Calculated properties

formula, system, theory, remark, result
WF6 adsorbed on the bare (0001) facet of Ti, "coverage 0.84 per nm², intact", r2SCAN+rVV10, "partly dissociated, with a bond stretched by over 18%; the slab's magnetism is unchecked; the slab's magnetism is probably much exaggerated; at best metastable, as a reacted form is lower in r2SCAN+rVV10", ΔΦ_ads 0.64 eV; absolute value of the Hirshfeld magnetic moment on the adsorbate 2.26 μB
EtOH adsorbed on bare Al(111), "coverage 0.91 per nm², intact", r2SCAN+rVV10, -, ΔΦ_ads -0.98 eV